First-principles data

vdW-DF2 predicts that RuCp2 adsorbed on bare TiN(111), ending in Ti (coverage 1.08 per nm², intact) (remark: partly dissociated, with a bond stretched by over 18%; at best metastable, as a reacted form is lower in r2SCAN+rVV10) has a d_min(Ru_ads-Ti_surf) of 2.53 Å.